Simulation summary

Cu3TaS3Te (space group R3m), Co substituting for Cu, 1 in 12 / HSE06 / calculated widest band gap in the vicinity of the Fermi level 2.348 eV / calculated occupied-unoccupied gap 2.348 eV / net spin magnetisation per cell 2 μ_B / maximum spin magnetic moment on a single atom 1.940 μ_B
ordered Cd₀.₅Zn₀.₅S₀.₇₅Se₀.₂₅ (space group Fmm2) / DD-RSH-CAM / calculated widest band gap in the vicinity of the Fermi level 2.768 eV / calculated occupied-unoccupied gap 2.768 eV